Task: estimate the HSE06 on r2SCAN geometries result for AlAs (F-43m) with a substitutional selenium concentration of 1.4×10²¹ cm⁻³ (6.25% of the arsenic sublattice) (neutral dopants arranged periodically, fixed undoped r2SCAN cell, without spin-orbit interaction) (remark: this method missed its lab check).
Answer: optical effective mass (undoped host with as many electrons in rigid bands) 0.427 m_e and unscreened plasma energy (undoped host with as many electrons in rigid bands) 2.10 eV

Q: What does r2SCAN on r2SCAN+rVV10 geometries give for a Cl atom (bonded to Mo; one of 2 alike) of intact adsorbed MoO2Cl2 on AlN (101̄0) face with all top aluminum sites singly occupied by OH and all top nitrogen sites singly occupied by hydrogen (surface coverage 1.08 nm⁻²) (remark: the surface is metastable, as it has a lower form)?
A: The Bader charge of Cl (ground state) is -0.57 e, the Bader charge of Cl (with the core hole, counting its charge) is 0.07 e and the adsorbate's gain of Bader electrons with the core hole (which overstates the charge transfer) is 0.13.

Q: What does r2SCAN on HSE06 geometries give for a lead substitutional on silicon in alpha-quartz silicon(IV) oxide (P3₂21) (charge -1, spin 1/2, about C1 symmetry, nucleus: O with 1 Si at 1.58 Å and 1 Pb at 2.13 Å, 2.13 Å from the atom with the most spin) (remark: the sign means little, as η is near 1)?
A: The quadrupole coupling eQVzz/h of ¹⁷O is 4.02 MHz.

Task: estimate the r2SCAN result for a Zn atom (bonded to 4 O; to 3 O without the defect; 3.82 Å from the defect) at interstitial H (charge -1; as H on metal; nearest metals Zn at 1.6 Å, Zn at 1.8 Å, Zn at 3.0 Å, Zn at 3.0 Å and Zn at 3.2 Å) in amorphous Ga-Zn oxide (Ga:Zn = 1:5) (remark: such values missed their lab check; a learned potential made the glass; usually not the lowest form at this charge).
Answer: quadrupole coupling C_Q of ⁶⁷Zn 16.7 MHz and field-gradient asymmetry η 0.82